Q: What does RPBE//rev-vdW-DF2 give for the reaction Ru(acac)2(CO)2* → Ru(acac)2(CO)* + CO* on Al-terminated RuAl(100) precovered with 11.2 H per nm² (1.61 nm² cell, acac: acetylacetonate) (remark: it binds differently on the clean surface)?
A: The ΔE_a,app (covered − clean), with gas-phase reference states is -1.44 eV.

Task: estimate the r²SCAN+rVV10//rev-vdW-DF2 result for H2* dissociation to 2 H* on Ir(211) pre-covered with 9.1 H atoms/nm² (A = 1.09 nm²) (remark: the same calculation in rev-vdW-DF2 missed its lab check on clean surfaces' barriers; a stray imaginary mode, so a lower structure may lie near; the saddle is mainly another motion than the bond's breaking; the clean surface's value is doubtful).
Answer: ΔE_a,app (covered − clean), with gas-phase reference states 0.00 eV

Task: estimate the RPBE//rev-vdW-DF2 result for the reaction H2O* + O* → 2 OH* on Ru/Si-terminated CsCl-type RuSi(110) precovered with 14.4 Si per nm² (0.97 nm² cell) (remark: the surface itself rearranges; it binds differently on the clean surface).
Answer: ΔE_a,app (covered − clean), with gas-phase reference states -0.96 eV

Q: What does optB88-vdW//rev-vdW-DF2 give for the reaction SiH3CH3* → CH3* + SiH3* on Ni/Si-terminated NiSi(111) precovered with 1.9 (EtCp) per nm² (A = 1.54 nm²) (remark: the same calculation in rev-vdW-DF2 missed its lab check on clean surfaces' barriers; the clean surface was searched harder than the layer; only an estimate, as no saddle converged; it binds differently on the clean surface; the clean surface's cell may differ in width)?
A: The ΔE_a,app (covered − clean), with gas-phase reference states is -0.33 eV.

Q: What does RPBE//rev-vdW-DF2 give for Rh(CH2CHCH2)(CO)2* scission to Rh(CH2CHCH)(CO)2* + H* on Si-terminated RhSi (011) (MnP structure type, axis convention b < a < c) precovered by 7.6 I nm⁻² (A = 1.58 nm²) (remark: the layer rearranges into a higher form than its reference, and a lower one may exist; only an estimate, as no saddle converged; it binds differently on the clean surface)?
A: The ΔE_a,app (covered − clean), with gas-phase reference states is 4.95 eV.

Q: What does rev-vdW-DF2 give for O2* dissociation to 2 O* on Rh(111) + 1.9 MeCp/nm² (A = 1.57 nm²) (remark: this method missed its lab check on clean surfaces' barriers; the clean surface's value is doubtful; the clean surface's cell may differ in width)?
A: The ΔE_a,app (covered − clean), with gas-phase reference states is -0.23 eV.

Q: What does optB88-vdW//rev-vdW-DF2 give for the elementary step CH3OH* → CH2OH* + H* on Cl-covered Mo(110) with 8.9 preadsorbed Cl atoms per nm² (A = 1.12 nm²) (remark: the same calculation in rev-vdW-DF2 missed its lab check on clean surfaces' barriers; the layer rearranges into a higher form than its reference, and a lower one may exist; it binds differently on the clean surface)?
A: The ΔE_a,app (covered − clean), with gas-phase reference states is 1.49 eV.

Q: What does r²SCAN+rVV10//rev-vdW-DF2 give for H loss from AlH(CH3)2* to give Al(CH3)2* and H* on the Al-terminated (110) facet of Al3Ta already carrying 7.2 Br adatoms per nm² (A = 1.4 nm²) (remark: the same calculation in rev-vdW-DF2 missed its lab check on clean surfaces' barriers; the layer has a lower arrangement that the search missed; the barrier may be too high, as the path starts above the reactants' lowest state; the saddle has no imaginary mode on a rigid slab; the surface itself rearranges; counts from the reactant's rearranged layer; the top may be too high, as its layer is in a higher form than the reactant's; may include a further rebuilding of the surface; it binds differently on the clean surface)?
A: The ΔE_a,app (covered − clean), with gas-phase reference states is 1.22 eV.